Calculated properties

Task: estimate the r2SCAN result for Ge_Si–B_Si in diamond cubic silicon.
Answer: pairing energy for B_Si¹⁻ + Ge_Si⁰ → (B_Si–Ge_Si)¹⁻ (isolated defects minus complex) -0.03 eV

Q: What does r2SCAN give for Sc on Hf's site next to a vacancy of O in HfZrO4 (space group Pc) (an ordered alloy)?
A: The pairing energy for Sc_Hf⁰ + v_O²⁺ → (Sc_Hf–v_O)²⁺ (isolated defects minus complex) is 0.44 eV, the pairing energy for Sc_Hf¹⁻ + v_O²⁺ → (Sc_Hf–v_O)¹⁺ (isolated defects minus complex) is 0.75 eV, the pairing energy for Sc_Hf¹⁻ + v_O¹⁺ → (Sc_Hf–v_O)⁰ (isolated defects minus complex) is 0.43 eV, the pairing energy for Sc_Hf¹⁻ + v_O⁰ → (Sc_Hf–v_O)¹⁻ (isolated defects minus complex) is 0.03 eV, the pairing energy for Sc_Hf¹⁻ + v_O¹⁻ → (Sc_Hf–v_O)²⁻ (isolated defects minus complex) is -0.16 eV and the pairing energy for Sc_Hf¹⁻ + v_O²⁻ → (Sc_Hf–v_O)³⁻ (isolated defects minus complex) is -0.27 eV.

Q: What does HSE06 give for Gaᵢ–C_O in β-gallium oxide (space group C2/m)?
A: The pairing energy for C_O⁰ + Gaᵢ³⁺ → (C_O–Gaᵢ)³⁺ (isolated defects minus complex) is 0.33 eV and the pairing energy for C_O⁰ + Gaᵢ¹⁺ → (C_O–Gaᵢ)¹⁺ (isolated defects minus complex) is 3.56 eV.

Q: What does PBE0 give for F on O's site next to a vacancy of N in Si2N2O (space group Cmc21) (remark: F_O–v_N can rearrange into a lower defect; v_N can rearrange into a lower defect)?
A: The pairing energy for F_O¹⁺ + v_N¹⁺ → (F_O–v_N)²⁺ (isolated defects minus complex) is -0.49 eV and the pairing energy for F_O¹⁻ + v_N¹⁻ → (F_O–v_N)²⁻ (isolated defects minus complex) is 0.03 eV.